{"compound": "AlN", "system": "pair made of interstitial hydrogen and aluminum-site titanium, charge -1, spin 1/2, about Cs symmetry, nucleus: Al with 4 N at 1.83 to 1.91 Å, 3.17 Å from the atom with the most spin, mean of 2 alike", "method": "HSE06", "remark": "the sign means little, as η is near 1", "e²qQ/h of ²⁷Al [MHz]": 3.35, "electric field gradient asymmetry parameter": 0.91}
{"compound": "alpha-Al₂O₃", "system": "pair made of aluminum-site lanthanum and oxygen-site carbon, charge +1, spin 1/2, about C1 symmetry, nucleus: Al with 5 O at 1.83 to 1.98 Å and 1 C at 2.26 Å, 2.26 Å from the atom with the most spin", "method": "DD-PBE0 on HSE06 geometries", "remark": "this charge is never the stable one", "e²qQ/h of ²⁷Al [MHz]": -3.01, "Voronoi spin population of the atom [electrons]": 0.059}